Simulation summary

r2SCAN run on Sr2Pt (Pnnm) finished: mean net atomic charge of Sr from Bader analysis = 1.17 e, mean net atomic charge of Pt from Bader analysis = -2.33 e
r2SCAN run on MgMn2Ni9 intermetallic (P4/mmm) finished: imaginary part of the dielectric constant due to interband transitions at 3 eV = 15, imaginary part of the dielectric constant due to interband transitions at 5 eV = 7.7
r2SCAN+rVV10 run on Na2YPaTe4 (P2/m) finished: shortest Y–Te distance = 3.09 Å, shortest Pa–Te distance = 3.13 Å, shortest Na–Te distance = 3.17 Å
r2SCAN+rVV10 run on Br2NbSSe (P-1) finished: formation energy = -0.95 eV per atom
r2SCAN run on Li5US5 (lithium uranium sulfide) (C2/m) finished: magnetic moment per atom = 0.00 μ_B/atom
r2SCAN run on Y2Mg17 intermetallic (R-3m) finished: number of electrons per f.u. not assigned to any atom = 13.86
r2SCAN run on RbCuZnS2 (rubidium copper zinc sulfide) (Cmme) finished: hole effective mass along [100] = 0.68 m0, hole effective mass along the c axis = 4.1 m0, hole effective mass along b = 4.3 m0
r2SCAN+rVV10 run on CsPdUS3 (cesium palladium uranium sulfide) (Cmcm) finished: magnetic moment per atom = 0.00 μ_B/atom
r2SCAN run on RhPd3Sb2 (C2/m) finished: Re εr at 633 nm wavelength = -4.6, imaginary permittivity ε″ at 633 nm = 30
r2SCAN+rVV10 run on Cs2CuPS4 (Fddd) finished: energy separation ΔE to the next valence band = 0.00 eV
r2SCAN+rVV10 run on AsBiLa4Te2 (P2/m) finished: Drude plasma energy ħΩ_p = 3.32 eV, Fermi velocity vF (rms) = 5.51 ×10⁵ m/s, electrical resistivity times electron MFP = 25.6 ×10⁻¹⁶ Ω m², smallest intraband plasma frequency = 3.18 eV, max. plasma freq. = 3.42 eV, figure of merit ρλ along the optimal transport axis = 24.4 ×10⁻¹⁶ Ω m²
r2SCAN run on NaHgGaF6 (sodium mercury gallium fluoride) (P-31c) finished: conduction-band effective mass = 0.66 m0